crystal & symmetry & system & functional & remark & energy of substitution [eV] \\
\hline
TaMoS2Se2 & - & N_S (next to 2 Mo and 1 Ta) in a sheet, 1 out of 12 & HSE06 & - & 1.85 \\
Nb2AlC MAX phase & P63/mmc & Li_Al, 1 out of 8 & r²SCAN & doubtful & 1.69 \\
ordered Ge0.75Si0.25 & Pmma & Sb_Ge (site 1 of 3), 1 out of 24 & LDA & doubtful: it includes the strain energy of another functional's geometry & 0.91 \\
TiIr4Zn2Ga & P4/mmm & Mo_Ti, 1 out of 4 & r²SCAN & - & 2.67 \\
Cu2Sb-type MnAlGe & P4/nmm & Li substituting for Al, 1 in 8 & rVV10 & doubtful: it includes the strain energy of another functional's geometry & -0.23 \\
LaPt2Ag3 & P6/mmm & Y_La, 1 out of 6 & PBEsol & - & 0.30 \\
MnNi6Zn & P4/mmm & In substituting for Zn, 1 in 4 & r²SCAN & doubtful & 0.45 \\
Cr3CN & Cmcm & P_N, 1 out of 6 & PBEsol & - & 3.00 \\
Fe6B2Si & Immm & Os_Fe (10-fold site), 1 out of 24 & MACE-MPA-0 (machine-learned potential) & - & 0.59 \\
Sc3ZrGe2C2 & P3m1 & Ti_Sc (site 1 of 3), 1 out of 12 & r²SCAN & - & -0.31 \\
Ti4Co7Ge6 & Im-3m & Sc_Ti, 1 out of 8 & r²SCAN & - & -0.67 \\
MgScPt & P31m & Pd substituting for Pt (next to 6 Mg and 3 Sc), 1 in 18 & MACE-MPA-0 (machine-learned potential) & - & 0.79 \\
Ca2Pt3PdSi4 & C222 & Ge substituting for Si (site 2 of 3), 1 in 12 & r²SCAN & - & 0.46 \\
Fe5Si3 & P63/mcm & Ti substituting for Fe (15-fold site), 1 in 20 & PBEsol & - & -1.01 \\
dihafnium sulfide (Hf2S) & P63/mmc & Mn_Hf, 1 out of 16 & HSE06 & - & 0.88 \\
Sc2NO & R-3m & W_Sc, 1 out of 26 & r²SCAN & - & 4.70 \\